Calculated properties

[ωB97M-V/SMD//B3LYP-D4] Si–Ge bond oxidation in Si(OH)3-Ge(SiH3)3 (SiGe cluster model) by aqueous H2O2, 3 further explicit waters, etchant at 1 mol/L, multistep oxidation (remark: this method missed its lab check; ωB97M-V's barriers for Ge and SiGe are far above those from measured etch rates): Gibbs energy barrier at 25 °C (largest rise from the reactants or any minimum reached first) = 86.1 kJ/mol, log10 of the Eyring rate per bond in s⁻¹ (25 °C, 1 mol/L of etchant) = -2.3, log10 of the second-order Eyring rate constant per bond in L mol⁻¹ s⁻¹ (25 °C, dilute limit) = -2.3
[r2SCAN+rVV10] polar Pca2₁ phase of ZrO2 with 6.25 cat.% In and compensating vacancies on 1.56% of O sites, (111) film at 0% biaxial strain, one quasi-random Zr30In2O63 cell, uniform polarization reversal with oxygen crossing the cation planes, through Pbcm: mean travel of the anions relative to the cations = 0.718 Å, effective charge of an anion over its travel = -2.02 e
[RPBE ΔSCF on r2SCAN+rVV10 geometries] bare W(110), surface W atom (bonded to 2 H and 10 W; level with the adsorbate-free surface's top heavy atom) beside reacted H2Se (split into Se (on W) and 2 × H (on W)), coverage 0.88 per nm² (remark: its lab check passed, but had no case like this; other products may be lower): core-level W 4f7/2 binding energy (from the Fermi level, calibrated to one measured line) = 31.26 eV, core-level W 4f7/2 binding-energy shift (relative to the substrate's own line) = -0.13 eV
[r2SCAN+rVV10] amorphous-phase TiSi2O6, one Ar atom, at one cell's bottleneck, in a ring of 2 Ti, 4 Si and 6 O atoms, centred 1.86 Å from the nearest atom of the undisturbed glass, closest contact Ar to O 2.66 Å, at the transition state (remark: a learned potential made the glass): Bader charge of Ar = -0.02 e, largest displacement of an atom of the glass = 0.84 Å, strain energy of the glass = 0.52 eV
[PBEsol ΔSCF on r2SCAN+rVV10 geometries] bare anatase TiO2(101), As atom (bonded to 3 H, and to Ti of the surface) of intact adsorbed AsH3, coverage 0.86 per nm² (remark: its lab check passed, but had no case like this; its calibration, in a metal, may not carry over): core-level As 3d5/2 binding energy (from the vacuum level of the adsorbate-free surface, calibrated to one measured line) = 48.40 eV
[r2SCAN-D4//ωB97X-D3(BJ)] post-reaction complex of the ligand exchange RhCl(PF3)2 + SiH2I2 → RhI(PF3)2 + SiH2ClI in the gas phase, singlet (remark: not checked against measurements): enthalpy at 298 K relative to the separated reactants = -149.9 kJ/mol
[r2SCAN+rVV10] a single Mo adatom on Al(111) with Ge in a quarter of its top layer (remark: the adatom is metastable, as it's lower once it enters or rearranges the surface; functionals disagree on its spin; the added element's arrangement is assumed): distance to the nearest Ge atom (at its lowest site) = 2.38 Å, height above the clean surface's outermost atom (at its lowest site) = 1.40 Å, magnitude of its Hirshfeld spin moment (at its lowest site) = 1.79 μB
[G0W0@r2SCAN + r2SCAN relaxation energies] inverse spinel Zn2SnO4 [P4_122, no. 91], As incorporated on the O sublattice (As_O), on the 8d site with 3 Zn + 1 Sn neighbours at a mean 2.04 Å (remark: a lower state may be missing; the host's gap may be too narrow; a doubtful quasiparticle; not converged with the cell's size; not checked against measurements): transition level above valence band (0/-1) = 3.33 eV
[r2SCAN+rVV10] amorphous-phase ZrSiO4, reaction Si-O + NH3 → Si-NH2 + H-O of one molecule with one Si-O bond, at one 1.67 Å bond picked for a low transition state, with the attacked Si bonded to 4 O, and the leaving O to 1 Si and 2 Zr at angles of 98° and 105° to the bond, with the molecule beside it, before it reacts (remark: a learned potential made the glass; other bonds change too): Bader charge of the attacked Si = 3.21 e, Bader charge of the leaving O = -1.48 e, Bader charge of the molecule's N = -1.40 e, Bader charge of the transferred H = 0.48 e
[rev-vdW-DF2] amorphous InGaZnO4 with a surface OH density of 6.9 nm⁻², band of the Ga-O stretch of OH bonded to Ga and Mo (one mode per cell) at the reacting site before the step O-MoO2Cl* + H2O → O-MoO2(OH)* + HCl (earlier: MoO2Cl2 binds at O-H and loses Cl as HCl), 1.2 nm² cell (remark: one small patch, and a learned potential made the glass): mean length of the stretching bonds = 1.868 Å
[DD-r2SCAN] zinc-blende CdTe [F-43m, no. 216], native Te interstitial (Te_i), net spin 0 μB at charge +2 and 1 μB at charge +1 (remark: the same atoms are lower as another defect): transition level above valence band (+2/+1) = 0.11 eV, transition level below conduction band (+2/+1) = 1.68 eV
[r2SCAN+rVV10] polar Pca2₁ phase of Hf0.25Zr0.75O2 with 6.25 cat.% Ca and compensating vacancies on 3.12% of O sites, stress-free, one quasi-random Zr23Hf7Ca2O62 cell, single domain, axis 1 the long one and 3 along the polarization as counted from fluorite (remark: not checked against measurements): elastic constant C44 = 81 GPa, elastic constant C55 = 74 GPa, elastic constant C66 = 105 GPa